Computed values

Co substituting for Ge in Hf5Ge3 (space group P63/mcm) (1 in 12) was studied in SevenNet-l3i5 (machine-learned potential), where its substitution energy equals 1.17 eV.
Within PBEsol, As substituting for Te in Cu2ZnSiS2Te2 (space group Fmm2) (1 in 8) is found to have a substitution energy of 0.12 eV.
Within SevenNet-l3i5 (machine-learned potential), As substituting for Ti in 1T-TiSe2 (space group P-3m1) (1 in 9) (remark: doubtful: it includes the strain energy of another functional's geometry) is found to have a substitution energy of 3.28 eV.
Within LDA, silicon substituting for indium in chalcopyrite In0.5Ga0.5Sb (1 out of 8) (remark: doubtful: it includes the strain energy of another functional's geometry) is found to have a substitution energy of 1.14 eV.
Within HSE06, arsenic substituting for palladium in tetragonal TiPd2 (space group I4/mmm) (1 out of 18) is found to have a substitution energy of -0.69 eV.
Within HSE06, nickel substituting for silicon in triclinic Hf2ZnSi (space group P-1) (1 out of 8) (remark: doubtful: it includes the strain energy of another functional's geometry) is found to have a substitution energy of 1.90 eV.
Boron substituting for germanium in γ-Mg2GeO4 (1 out of 8) was studied in MS-B86bl (remark: doubtful: it includes the strain energy of another functional's geometry), where its substitution energy equals 2.59 eV.
Within r²SCAN+SOC, lanthanum substituting for zirconium (site 1 of 4) in trigonal Zr5Te6 (space group P-3m1) (1 out of 15) (remark: doubtful: it includes the strain energy of another functional's geometry) is found to have a substitution energy of -0.65 eV.